r²SCAN run on Li7Si2 (R-3m) finished: ρ = 1.35 g/cm³, ΔE vs. competing phases = 72 meV per atom, E_coh per atom = 2.45 eV atom⁻¹, total density of states (TDOS) at EF = 0.19 per eV per atom [observed: Li7Si2 (Pbam): density = 1.292 g/cm³]
r²SCAN run on LaTiTaO6 (P321) finished: ρ = 6.59 g/cm³, ΔE vs. competing phases = 75 meV per atom, E_coh per atom = 7.14 eV atom⁻¹
r²SCAN+D3 run on BeCH4Br2 (Pbcm) finished: ρ = 2.46 g/cm³, ΔE vs. competing phases = 1 meV per atom
r²SCAN run on half-Heusler ZrCoSb (F-43m) finished: ρ = 8.09 g/cm³, ΔE vs. competing phases = -222 meV per atom, E_coh per atom = 5.09 eV atom⁻¹
GGA-PBEsol run on Y2GeSbS2 (P-4m2) finished: ρ = 5.65 g/cm³, total density of states (TDOS) at EF = 0.31 per eV per atom
r²SCAN run on Cs2Hg3PbBi4 (P-4m2) finished: ρ = 8.55 g/cm³, ΔE vs. competing phases = 45 meV per atom, E_coh per atom = 1.69 eV atom⁻¹, total density of states (TDOS) at EF = 0.56 per eV per atom
r²SCAN run on La2IO6Cl (P21/c) finished: ρ = 5.36 g/cm³, ΔE vs. competing phases = 9 meV per atom, E_coh per atom = 4.92 eV atom⁻¹
r²SCAN+rVV10 run on KLi3Nb4O12 (R3) finished: ρ = 4.70 g/cm³, ΔE vs. competing phases = 37 meV per atom, E_coh per atom = 6.15 eV atom⁻¹